Computed values

- interstitial F in amorphous In-Ga-Zn oxide (In:Ga:Zn = 4:1:1), at a site where it rests at charge -1 as a fluoride ion, with F bonded to In at 2.15 Å, In at 2.16 Å, Zn at 2.48 Å, Fermi level at the conduction band minimum, against ½F2: DFT-r2SCAN (remark: a learned potential made the glass; not checked against measurements; one site in one model; includes a lasting rearrangement of the glass) formation energy at charge -1 -3.12 eV